With r2SCAN+rVV10, we obtain for a-SiAlCaOxNy (Si:Al:Ca = 60:23:17, O:N = 41:59) (remark: a learned potential made the glass) an electronic dielectric constant of 3.45 and a static dielectric constant of 9.18. Calculations on a-Ge₀.₂₇As₀.₂₂Se₀.₅₁ with r2SCAN+rVV10 (remark: a learned potential made the glass; this method failed its lab check; its conductivities tend to be low) yield a Allen-Feldman thermal conductivity at 300 K of 0.165 W/(m K) and a thermal diffusivity at 300 K of 0.120 mm²/s. Calculations on a-Al₀.₈₂Y₀.₁₈O₁.₅ with r2SCAN+rVV10 (remark: a learned potential made the glass; this method failed its lab check; its conductivities tend to be low) yield a Allen-Feldman thermal conductivity (600 K) of 1.51 W/(m K). With r²SCAN, we obtain for a-SiAlZrCaOxNy (Si:Al:Zr:Ca = 54:31:8:7, O:N = 52:48) (remark: a learned potential made the glass) a static dielectric constant of 9.167. With r2SCAN with HSE06's shift, we obtain for amorphous As11Ge11Se62Te16 (remark: a learned potential made the glass; this method failed a lab check: Tauc gap, between like materials) a calculated Tauc gap of 1.364 eV. Calculations on a-Ge₀.₅As₀.₁₆Se₀.₃₄ with r2SCAN with HSE06's shift (remark: a learned potential made the glass) yield a refractive index at 1550 nm of 4.284. With HSE06, we obtain for a Ni interstitial in a-Si₀.₄N₀.₄O₀.₂ (mean over sites) (remark: this method failed its lab check in oxides; a learned potential made the glass) a transition level above valence band (+2/+1) of 0.68 eV, a transition level below conduction band (+2/+1) of 4.00 eV, a transition level above valence band (+1/0) of 2.69 eV and a transition level below conduction band (+1/0) of 1.99 eV. With r2SCAN+rVV10, we obtain for amorphous C40Si38N22 at 2.234 g/cm³ (remark: a learned potential made the glass) a Cahill-Pohl minimum thermal conductivity at 300 K of 1.4 W/(m K), a Cahill-Pohl minimum thermal conductivity at high temperature of 1.9 W/(m K), a longitudinal speed of sound of 9.12 km/s and a transverse speed of sound of 5.33 km/s. With r2SCAN with HSE06's shift, we obtain for amorphous Sn43In25Ge21Ga11 oxide (remark: a learned potential made the glass) a refractive index at 633 nm of 2.019. Calculations on a-Si₀.₇₁K₀.₂₉O₁.₅₆₅ with r2SCAN+rVV10 (remark: a learned potential made the glass; this method failed its lab check; its conductivities tend to be low) yield a Allen-Feldman thermal conductivity (100 K) of 0.353 W/(m K), a Allen-Feldman thermal conductivity (150 K) of 0.462 W/(m K), a Allen-Feldman thermal conductivity (200 K) of 0.538 W/(m K), a Allen-Feldman thermal conductivity (250 K) of 0.595 W/(m K), a Allen-Feldman thermal conductivity (400 K) of 0.700 W/(m K) and a Allen-Feldman thermal conductivity (500 K) of 0.739 W/(m K). With r2SCAN+rVV10, we obtain for amorphous Zn57Si30Ge13 oxide (remark: a learned potential made the glass) a mean Born charge (Ge) of 3.26 e, a mean Born charge (O) of -1.80 e, a mean Born charge (Si) of 3.20 e and a mean Born charge (Zn) of 2.09 e. Calculations on a-Ta₀.₅Bi₀.₄₅Ge₀.₀₅O₂.₀₂₅ with r2SCAN+rVV10 (remark: a learned potential made the glass) yield an electronic dielectric constant of 4.58 and a static dielectric constant of 25.3. Calculations on amorphous As21Sb16Se50Te13 with r2SCAN+rVV10 (remark: a learned potential made the glass; this method failed its lab check; its conductivities tend to be low) yield a Allen-Feldman thermal conductivity (100 K) of 0.136 W/(m K), a Allen-Feldman thermal conductivity (150 K) of 0.143 W/(m K), a Allen-Feldman thermal conductivity (200 K) of 0.146 W/(m K), a Allen-Feldman thermal conductivity (250 K) of 0.147 W/(m K), a Allen-Feldman thermal conductivity (400 K) of 0.149 W/(m K) and a Allen-Feldman thermal conductivity (500 K) of 0.149 W/(m K). Calculations on a-Si₀.₆₅La₀.₂₆Ta₀.₀₉O₁.₉₁₅ with r²SCAN (remark: a learned potential made the glass) yield a formation energy of -3.129 eV/atom. With r2SCAN+rVV10, we obtain for a-AlSiSrHfOxNy (Al:Si:Sr:Hf = 38:28:20:14, O:N = 78:22) (remark: a learned potential made the glass) a harmonic heat capacity (100 K) of 0.190 J/(g K), a harmonic heat capacity (150 K) of 0.288 J/(g K), a harmonic heat capacity (200 K) of 0.370 J/(g K), a harmonic heat capacity (250 K) of 0.437 J/(g K), a harmonic heat capacity (300 K) of 0.490 J/(g K) and a harmonic heat capacity (400 K) of 0.565 J/(g K). Calculations on a-In₀.₃₈Zn₀.₃Sn₀.₂₃Hf₀.₀₉O₁.₅₁ with r2SCAN+rVV10 (remark: a learned potential made the glass) yield a density of 6.783 g/cm³, a Young's modulus of 108.160 GPa, a mean coordination of the cations of 5.390, a mean bond length of 2.094 Å and a formation energy of -1.923 eV/atom.